Q: What does r2SCAN + harmonic transition-state theory give for a Si dangling bond (backed by three Si, a centre of the Pb family) near the interface of SiO2 on biaxially strained Si0.75Ge0.25(110) (in-plane lattice constant of Si) (0.7 Å into the Si0.75Ge0.25 from interface 2, total charge +1, reaction: Si-H + H on an anion → bare Si + H2) (remark: one path at one site in one model; the H2 is bound to the site; only H's modes are counted; no tunnelling; the same calculation in HSE06 missed its lab check)?
A: The KIE (kH/kD) of the forward reaction at 125 °C is 3.6 and the KIE (kH/kD) of the forward reaction at 400 °C is 2.3.